Simulation summary

According to GFN1-xTB (tight binding), 6H-silicon carbide (No. 186) (relaxed from P63mc polymorph 1) has a relative energy vs. the P3m1 polymorph of 2.00 meV per atom.